Computed values

tetragonal perovskite HfSrO<sub>3</sub>, O<sub>i</sub> defect, in the growth that favours it most | r²SCAN with HSE06 band edges (remark: further charges may be stable; The perfect crystal gains by a distortion that a defect or a carrier set off in another calculation, so it is probably unstable at 0 K, and these numbers are for the undistorted form) | energy of defect formation with the Fermi level at the gap centre: 1.32 eV
V7S8 [P-1], neutral S vacancy, site 2i at 0.17 0.55 0.24, S-rich | DFT-r2SCAN | formation energy: 4.10 eV
orthorhombic AgCa<sub>2</sub>Si<sub>3</sub> [Fmmm, no. 69], (111)-oriented surface, outermost layer 2 Si, subsurface 2 Ca | DFT-r2SCAN | surface formation energy: 1.02 J/m²
triclinic V<sub>2</sub>S<sub>3</sub> [P-1, no. 2], (010)-oriented surface, outermost layer half a layer of VS<sub>2</sub>, subsurface half a layer of VS<sub>2</sub> and V<sub>2</sub>S<sub>2</sub> | DFT-r2SCAN | electron work function: 5.27 eV
zinc-blende SiGe [F-43m, no. 216], V<sub>Ge</sub>–V<sub>Ge</sub> pair, an ordered alloy | DFT-HSE06 (remark: v_Ge–v_Ge(0) can rearrange into a lower defect; v_Ge(0) can rearrange into a lower defect) | binding energy (Fermi energy at the valence band edge, isolated defects minus complex): 1.60 eV | binding energy (neutral pair from neutral constituents, isolated defects minus complex): 1.60 eV
tetragonal Sn<sub>5</sub>Li<sub>2</sub> [P4/mbm, no. 127], (210)-oriented surface, outermost layer Li, subsurface LiSn | DFT-r2SCAN | electron work function: 3.63 eV
C20H26CoF8N4O10 [P-1], (001) surface, ending in half a plane of H over 2 H (out of FH2), CH (out of CFH) and H, from the bulk band edges | r²SCAN+rVV10 | CBM depth below vacuum: 2.64 eV
SnS<sub>1−x</sub>Te<sub>x</sub> (x = 0.375) [Pnma, no. 62], random solid solution | r²SCAN+rVV10 | V/N: 27.8 Å³ per atom
tetragonal ZnNiC<sub>4</sub>N<sub>4</sub> [P4<sub>2</sub>/mcm, no. 132], (102)-oriented surface, outermost layer N (out of CN), subsurface C (out of CN) and CN, from the bulk band edges | DFT-HSE06 | ionization potential: 8.07 eV
C8H6Br2Cl2CuN4 [P21/c], (001) surface, ending in H (out of NH) over C, N (out of NH), H, C, C, Cl, NBr, C, CuH2, C, NBr, Cl, C, C, H, NH, C, C, NH and H, from the bulk band edges | r²SCAN+rVV10 | CBM depth below vacuum: 4.30 eV
lime (CaO), (210)-oriented surface, outermost layer half a layer of CaO, subsurface CaO | DFT-r2SCAN | E<sub>SS</sub> − E<sub>V</sub> (filled surface states): 0.34 eV | empty surface state depth below E<sub>C</sub>: 0.77 eV | directionally averaged tensile surface stress: 1.0 N/m
orthorhombic WTa [Imma, no. 74], (001)-oriented surface, outermost layer W, subsurface Ta | DFT-r2SCAN | surface formation energy: 3.15 J/m²
triclinic Ge<sub>3</sub>PO<sub>4</sub>F<sub>3</sub> [P1, no. 1], (1-11)-oriented surface, outermost layer O (out of OF), subsurface GeOF, from the bulk band edges | DFT-r2SCAN | CBM depth below vacuum: 2.80 eV
monoclinic BiTeI [P2<sub>1</sub>/m, no. 11], Bi<sub>i</sub> defect | r²SCAN+rVV10 with HSE06 band edges (remark: further charges may be stable; From another starting structure this defect rearranged the whole cell, so a lower form exists, its energies are upper limits, and its levels may be wrong) | no. of unpaired e⁻ (charge +3): 0.00 | no. of unpaired e⁻ (charge +2): 1
GdPdSb [P63mc], (10-10) surface, ending in half a plane of Gd over PdSb | DFT-r2SCAN | surface relaxation Δz of the outer Gd atoms (relative to the slab center, outward positive): -0.49 Å
(Bi<sub>x</sub>As<sub>1−x</sub>)<sub>2</sub>Te<sub>3</sub> (x = 0.3665) [R-3m, no. 166], random solid solution | r²SCAN+rVV10 | E<sub>form</sub>: -0.08 eV/atom